| crystal | symmetry | method | remark | total magnetic moment per atom [μ_B/atom] |
|---|---|---|---|---|
| AcGa2 | P6/mmm | PBEsol | - | 0.00 |
| GeClF | P2_1/c | r²SCAN+rVV10 | - | 0.00 |
| barium thiocyanate | Pmn2_1 | r2SCAN | - | 0.00 |
| Co2Rh2CuB2 | Cmmm | PBEsol | - | 0.00 |
| Tl2BaMo2O8 | R-3m | r2SCAN | - | 0.00 |
| ThRhPd2 | P4_2/mmc | r2SCAN | - | 0.00 |
| RbAgTe | Pmma | HSE06+D3 | - | 0.00 |
| AuCrS2 | R-3m | r²SCAN+rVV10 | - | 0.00 |
| BaMgAsH | P3m1 | r2SCAN | - | 0.00 |
| CsRbBr4Cl2 | Pmn2_1 | r²SCAN+rVV10 | - | 0.00 |
| rutile NiF2 | P42/mnm | r²SCAN+U | - | 0.00 |
| AgMgF3 | R-3c | r²SCAN+rVV10 | - | 0.00 |
| ZrSb2 | P4/nmm | PBEsol | - | 0.00 |
| Ca2AlGe2 | P4/mbm | r2SCAN | - | 0.00 |
| LiAu2I3 | C222_1 | r²SCAN+rVV10 | - | 0.00 |
| Na2Sr2Tl | I4/mmm | PBEsol | - | 0.00 |
| RbCuO | Pnma | HSE06 | - | 0.00 |
| hafnium tin carbide MAX phase | - | PBEsol | - | 0.00 |
| SrCoSi | P4/nmm | r²SCAN+rVV10 | - | 0.00 |
| YRu2As2 | I4/mmm | r2SCAN | - | 0.00 |
| SrGa2Te4 | I-4 | HSE06 | - | 0.00 |
| ScZrP | Pnma | r2SCAN | the magnetic order is undecided | 0.05 |
| LiCa2CuP2 | Pnma | r2SCAN | - | 0.00 |
| tungsten thiotetrachloride | I4 | r²SCAN+rVV10 | - | 0.00 |
| InPaO4 | R-3m | r2SCAN | - | 0.00 |
| SrAu2Zn3 | P6/mmm | PBEsol | - | 0.00 |
| Pb2HgO3 | C2/c | r²SCAN+rVV10 | - | 0.00 |
| Na5As2H | P4mm | PBEsol | - | 0.00 |
| thallium indium disulfide-III | - | r2SCAN | - | 0.00 |
| CaHgCl4 | I4_1/a | r²SCAN+rVV10 | - | 0.00 |
| arsenic telluride | P2_1/c | r2SCAN | - | 0.00 |
| Zn(NH2)F | P2_12_12_1 | r²SCAN+rVV10 | - | 0.00 |